Simulation summary

With GGA-PBEsol, we obtain for intermetallic LaYCu$_2$ (#225) a formation energy of -0.13 eV per atom. Calculations on Ba$_2$CaSnS$_4$ (barium calcium tin sulfide) (#10) with PET-MAD-S 1.6 (machine-learned potential) yield a formation energy of -1.91 eV per atom.